Simulation summary

We ran r²SCAN on RuCoLa₂Si₂ (P4̄m2, #115) and found that its bare plasma frequency ωpl is 2.47 eV, its root-mean-square Fermi velocity is 3.68 ×10⁵ m/s, its ρ0 × λ is 31.8 ×10⁻¹⁶ Ω m², its minimum plasma frequency is 2.42 eV, its max. plasma freq. is 2.56 eV and its figure of merit ρλ along the optimal transport axis is 31.5 ×10⁻¹⁶ Ω m².
We ran r²SCAN on RhNi₂V₂ (C2/m, #12) and found that its bare plasma frequency ωpl is 2.90 eV, its root-mean-square Fermi velocity is 2.30 ×10⁵ m/s, its ρ0 × λ is 15.0 ×10⁻¹⁶ Ω m², its minimum plasma frequency is 2.23 eV, its max. plasma freq. is 3.39 eV and its figure of merit ρλ along the optimal transport axis is 11.7 ×10⁻¹⁶ Ω m².
When InZnAu₆ (P4/mmm, #123) is calculated with r²SCAN, the bare plasma frequency ωpl is 8.12 eV, the root-mean-square Fermi velocity is 12.0 ×10⁵ m/s, the ρ0 × λ is 9.18 ×10⁻¹⁶ Ω m², the minimum plasma frequency is 8.07 eV, the max. plasma freq. is 8.22 eV and the figure of merit ρλ along the optimal transport axis is 9.03 ×10⁻¹⁶ Ω m².
We ran r2SCAN+U on Tc₂NiCsO₈ (P1̄, #2) and found that its bare plasma frequency ωpl is 0.50 eV, its root-mean-square Fermi velocity is 0.74 ×10⁵ m/s, its ρ0 × λ is 155 ×10⁻¹⁶ Ω m², its minimum plasma frequency is 0.22 eV, its max. plasma freq. is 0.74 eV and its figure of merit ρλ along the optimal transport axis is 74.3 ×10⁻¹⁶ Ω m².
We ran r²SCAN on Al₂FeTa₃C (Fd3̄m, #227) and found that its bare plasma frequency ωpl is 1.84 eV, its root-mean-square Fermi velocity is 2.81 ×10⁵ m/s and its ρ0 × λ is 44.5 ×10⁻¹⁶ Ω m².
We ran r²SCAN on Ga₆ScLa (P4/mmm, #123) and found that its bare plasma frequency ωpl is 5.87 eV, its root-mean-square Fermi velocity is 7.47 ×10⁵ m/s, its ρ0 × λ is 11.6 ×10⁻¹⁶ Ω m², its minimum plasma frequency is 5.80 eV, its max. plasma freq. is 6.00 eV and its figure of merit ρλ along the optimal transport axis is 10.9 ×10⁻¹⁶ Ω m².
When Rh₅Sc₂SiB₂ (P4/mbm, #127) is calculated with r²SCAN, the bare plasma frequency ωpl is 3.22 eV, the root-mean-square Fermi velocity is 5.15 ×10⁵ m/s, the ρ0 × λ is 25.1 ×10⁻¹⁶ Ω m², the minimum plasma frequency is 1.36 eV, the max. plasma freq. is 5.24 eV and the figure of merit ρλ along the optimal transport axis is 9.73 ×10⁻¹⁶ Ω m².
We ran r²SCAN on Pa₂NiLiS₅ (Cmc2₁, #36) and found that its bare plasma frequency ωpl is 1.10 eV, its root-mean-square Fermi velocity is 1.35 ×10⁵ m/s, its ρ0 × λ is 64.8 ×10⁻¹⁶ Ω m², its minimum plasma frequency is 0.72 eV, its max. plasma freq. is 1.41 eV and its figure of merit ρλ along the optimal transport axis is 38.7 ×10⁻¹⁶ Ω m².
When Cu₃SiS₄ (I4̄2m, #121) is calculated with r²SCAN, the bare plasma frequency ωpl is 2.54 eV, the root-mean-square Fermi velocity is 2.20 ×10⁵ m/s, the ρ0 × λ is 18.7 ×10⁻¹⁶ Ω m², the minimum plasma frequency is 2.44 eV, the max. plasma freq. is 2.58 eV and the figure of merit ρλ along the optimal transport axis is 16.8 ×10⁻¹⁶ Ω m².
When Sc2Pt9Sb (P4/mmm) is calculated with r²SCAN, the bare plasma frequency ωpl is 2.72 eV, the root-mean-square Fermi velocity is 3.06 ×10⁵ m/s, the ρ0 × λ is 22.2 ×10⁻¹⁶ Ω m², the minimum plasma frequency is 2.50 eV, the max. plasma freq. is 2.83 eV and the figure of merit ρλ along the optimal transport axis is 21.1 ×10⁻¹⁶ Ω m².
When In₅RhLa (P4/mmm, #123) is calculated with r²SCAN, the bare plasma frequency ωpl is 4.71 eV, the root-mean-square Fermi velocity is 7.90 ×10⁵ m/s, the ρ0 × λ is 18.7 ×10⁻¹⁶ Ω m², the minimum plasma frequency is 3.99 eV, the max. plasma freq. is 5.04 eV and the figure of merit ρλ along the optimal transport axis is 16.5 ×10⁻¹⁶ Ω m².
When Sn3Sb2Se (P21/c) is calculated with r2SCAN+rVV10, the bare plasma frequency ωpl is 4.33 eV, the root-mean-square Fermi velocity is 6.68 ×10⁵ m/s, the ρ0 × λ is 19.8 ×10⁻¹⁶ Ω m², the minimum plasma frequency is 4.11 eV, the max. plasma freq. is 4.71 eV and the figure of merit ρλ along the optimal transport axis is 18.3 ×10⁻¹⁶ Ω m².
We ran r²SCAN on Rh₂SrB₂N (I4/mmm, #139) and found that its bare plasma frequency ωpl is 4.68 eV, its root-mean-square Fermi velocity is 6.53 ×10⁵ m/s, its ρ0 × λ is 16.5 ×10⁻¹⁶ Ω m², its minimum plasma frequency is 2.23 eV, its max. plasma freq. is 5.51 eV and its figure of merit ρλ along the optimal transport axis is 12.0 ×10⁻¹⁶ Ω m².
When CuLaGe₃ (Cmmm, #65) is calculated with r²SCAN, the bare plasma frequency ωpl is 3.93 eV, the root-mean-square Fermi velocity is 6.28 ×10⁵ m/s, the ρ0 × λ is 21.9 ×10⁻¹⁶ Ω m², the minimum plasma frequency is 2.37 eV, the max. plasma freq. is 4.59 eV and the figure of merit ρλ along the optimal transport axis is 17.3 ×10⁻¹⁶ Ω m².
When C15 Laves phase Pd₂Ba (Fd3̄m, #227) is calculated with r²SCAN, the bare plasma frequency ωpl is 2.00 eV, the root-mean-square Fermi velocity is 4.13 ×10⁵ m/s and the ρ0 × λ is 57.0 ×10⁻¹⁶ Ω m².
When TaNbW14 (Cmmm) is calculated with r²SCAN, the bare plasma frequency ωpl is 6.47 eV, the root-mean-square Fermi velocity is 8.84 ×10⁵ m/s, the ρ0 × λ is 11.2 ×10⁻¹⁶ Ω m², the minimum plasma frequency is 6.40 eV, the max. plasma freq. is 6.60 eV and the figure of merit ρλ along the optimal transport axis is 10.6 ×10⁻¹⁶ Ω m².
We ran r²SCAN on Ir₃TiSc₂ (Cmmm, #65) and found that its bare plasma frequency ωpl is 5.14 eV, its root-mean-square Fermi velocity is 5.48 ×10⁵ m/s, its ρ0 × λ is 11.0 ×10⁻¹⁶ Ω m², its minimum plasma frequency is 3.42 eV, its max. plasma freq. is 6.08 eV and its figure of merit ρλ along the optimal transport axis is 7.90 ×10⁻¹⁶ Ω m².
We ran r²SCAN on La2NiPN (P21/m) and found that its bare plasma frequency ωpl is 1.11 eV, its root-mean-square Fermi velocity is 1.92 ×10⁵ m/s, its ρ0 × λ is 80.3 ×10⁻¹⁶ Ω m², its minimum plasma frequency is 0.88 eV, its max. plasma freq. is 1.40 eV and its figure of merit ρλ along the optimal transport axis is 57.1 ×10⁻¹⁶ Ω m².
When AgCuCa (P6̄m2, #187) is calculated with r²SCAN, the bare plasma frequency ωpl is 6.02 eV, the root-mean-square Fermi velocity is 9.06 ×10⁵ m/s, the ρ0 × λ is 12.6 ×10⁻¹⁶ Ω m², the minimum plasma frequency is 4.96 eV, the max. plasma freq. is 6.49 eV and the figure of merit ρλ along the optimal transport axis is 11.0 ×10⁻¹⁶ Ω m².
We ran r²SCAN on Zn2Ga3Al6 (R-3m) and found that its bare plasma frequency ωpl is 10.53 eV, its root-mean-square Fermi velocity is 14.0 ×10⁵ m/s, its ρ0 × λ is 6.55 ×10⁻¹⁶ Ω m², its minimum plasma frequency is 10.49 eV, its max. plasma freq. is 10.61 eV and its figure of merit ρλ along the optimal transport axis is 6.40 ×10⁻¹⁶ Ω m².
We ran r²SCAN on Ru₂BaGe₂B (P4/mmm, #123) and found that its bare plasma frequency ωpl is 3.49 eV, its root-mean-square Fermi velocity is 5.69 ×10⁵ m/s, its ρ0 × λ is 23.5 ×10⁻¹⁶ Ω m², its minimum plasma frequency is 2.78 eV, its max. plasma freq. is 3.80 eV and its figure of merit ρλ along the optimal transport axis is 19.9 ×10⁻¹⁶ Ω m².
When Al₃Cr₄Ti₂C₃ (C2/c, #15) is calculated with r²SCAN, the bare plasma frequency ωpl is 1.83 eV, the root-mean-square Fermi velocity is 1.98 ×10⁵ m/s, the ρ0 × λ is 32.7 ×10⁻¹⁶ Ω m², the minimum plasma frequency is 0.99 eV, the max. plasma freq. is 2.20 eV and the figure of merit ρλ along the optimal transport axis is 23.7 ×10⁻¹⁶ Ω m².
We ran r²SCAN on Zn₃Au₂Ti (C2/m, #12) and found that its bare plasma frequency ωpl is 3.25 eV, its root-mean-square Fermi velocity is 4.36 ×10⁵ m/s, its ρ0 × λ is 21.7 ×10⁻¹⁶ Ω m², its minimum plasma frequency is 1.91 eV, its max. plasma freq. is 4.46 eV and its figure of merit ρλ along the optimal transport axis is 11.6 ×10⁻¹⁶ Ω m².
We ran r²SCAN on NiAu2Zn5 (I4/mmm) and found that its bare plasma frequency ωpl is 7.19 eV, its root-mean-square Fermi velocity is 10.7 ×10⁵ m/s, its ρ0 × λ is 10.5 ×10⁻¹⁶ Ω m², its minimum plasma frequency is 5.80 eV, its max. plasma freq. is 7.79 eV and its figure of merit ρλ along the optimal transport axis is 9.00 ×10⁻¹⁶ Ω m².